Computed values

Within rev-vdW-DF2//r2SCAN+rVV10, the (010) surface of α-MoO3 with 10.8 HF per nm² adsorbed on the clean surface (periodic surface cell, 1.29 nm² in area) (remark: a rebuilt layer, which a real surface needn't reach; the slab may be too thin) is found to have a change in the vacuum level from the unmodified surface, with potentials aligned deep in the slab of -0.66 eV.

HCl-covered tetragonal SrTiO3(001), TiO2-terminated, at 14.9 HCl per nm², starting from the bare surface (periodic surface cell, 1.21 nm² in area) was studied in r2SCAN+rVV10 (remark: a rebuilt layer, which a real surface needn't reach), where its change in the vacuum level from the unmodified surface, with potentials aligned deep in the slab equals 2.45 eV.

Within RPBE//r2SCAN+rVV10, hexagonal La2O3(0001), originally bare, with an adsorbed HF density of 0.8 nm⁻² (periodic surface cell, 1.20 nm² in area) (remark: a rebuilt layer, which a real surface needn't reach) is found to have a change in the vacuum level from the unmodified surface, with potentials aligned deep in the slab of -0.01 eV.

Within RPBE//r2SCAN+rVV10, the fluorinated anatase TiO2 (101) surface bearing 5.2 terminal F/nm² and 5.2 bridging F/nm², after 0.9 O/nm² were each substituted by 2 F (periodic surface cell, 1.16 nm² in area) (remark: a rebuilt layer, which a real surface needn't reach) is found to have a change in the vacuum level from the unmodified surface, with potentials aligned deep in the slab of -0.25 eV.

Within rev-vdW-DF2//r2SCAN+rVV10, initially bare Si0.5Ge0.5(100), with buckled dimers (p(2×2)), after adsorbing 1.6 O per nm² (1.23 nm² cell) (remark: a rebuilt layer, which a real surface needn't reach; one random arrangement of the alloy; r2SCAN+rVV10 missed its lab check on level shifts) is found to have a change in the vacuum level from the unmodified surface, with potentials aligned deep in the slab of 0.16 eV.

H/4H-SiC(11-20) at 1.9 H per nm², starting from the bare surface (periodic surface cell, 1.07 nm² in area) was studied in RPBE//r2SCAN+rVV10 (remark: r2SCAN+rVV10 missed its lab check on level shifts), where its change in the vacuum level from the unmodified surface, with potentials aligned deep in the slab equals -0.15 eV.

the half-OH, half-H terminated Ge(100)-(2×1) surface (one of each per dimer, every OH on the same side of the row) with F in place of 3.1 OH per nm² (periodic surface cell, 1.28 nm² in area) was studied in RPBE//r2SCAN+rVV10 (remark: r2SCAN+rVV10 missed its lab check on level shifts), where its change in the vacuum level from the unmodified surface, with potentials aligned deep in the slab equals 0.98 eV.

AlN(0001), with OH on three in four of the top Al atoms and H2O on the rest, after adsorbing 1.0 HCl per nm² (1.00 nm² cell) was studied in RPBE//r2SCAN+rVV10 (remark: a rebuilt layer, which a real surface needn't reach; the polar slab has an unscreened field; the starting surface has a lower form), where its change in the vacuum level from the unmodified surface, with potentials aligned deep in the slab equals 0.79 eV.